Calculated properties

RPBE on r2SCAN geometries predicts that Pd dissolved in Mo3Al (space group Pm-3n) (Δμi ≤ 0 and vacancy E_f ≥ 0 as the only bounds on the rich limits, no limits from other compounds) (remark: the same calculation in r2SCAN missed its lab check; this route is in doubt) has an equilibrium Ea for Mo-vacancy-assisted diffusion from the ground-state site, Mo-rich of 5.76 eV and an equilibrium Ea for Mo-vacancy-assisted diffusion from the ground-state site, Al-rich of 5.00 eV.